Zr8ON7 in Fm-3m, cubic by r2SCAN with the coupling to phonons → r2SCAN Sommerfeld coefficient 22.13 mJ/(mol K²)
SrHg3Ti4O12 in R3 by hybrid DFT (HSE06) → theoretical band-gap energy 2.94 eV
Mn2Co in P-3m1 by DFT (r2SCAN) → K0 108 GPa
TlAs2O6 in P-31m, trigonal by r2SCAN+rVV10 → K0 128 GPa
Tl2PbZrSe4 in I-42m, tetragonal by r2SCAN+rVV10 → theoretical band-gap energy 1.85 eV
Ag2Te17 in C2, monoclinic, temperature: 300 by r2SCAN+rVV10 → κph ∥ c (300 K, BTE, r2SCAN) 0.69 W/m·K
PbPoS3 in R3c, rhombohedral by r2SCAN with spin-orbit coupling → spin splitting at the top of the valence band with the r2SCAN meta-GGA 272 meV, r2SCAN k-linear spin-splitting coefficient at the VBM 3.06 eV Å, r2SCAN Rashba fraction of the VBM spin texture 100 %, fraction of the valence-band-edge spin texture along a single axis (r2SCAN) 50 %, overall uniaxial spin fraction at the valence band maximum in r²SCAN 50 %
CsMgBr3 (caesium magnesium bromide) in Pm-3m, cubic, (110)-oriented surface by DFT (r2SCAN) → surface energy γ 0.24 J/m^2
BaMg3Zn2 in P6/mmm, hexagonal, spin-orbit: if heavy by anisotropic Eliashberg theory in r2SCAN → superconducting transition temperature from anisotropic Eliashberg theory in r2SCAN, including any correction for spin-orbit coupling 1.2 K
beta-As2Te3 in R-3m by r2SCAN+rVV10 → shear modulus of elasticity 23 GPa, modulus of elasticity 55 GPa
TlBa2BiTi4O12 in Amm2, orthorhombic by hybrid DFT (HSE06) → theoretical band gap with SOC 2.82 eV
Cu2ZnTi2Ta2O12 in Pnnn, orthorhombic by HSE06, on the structure from r2SCAN+U → electronic contribution to the dielectric constant 5.38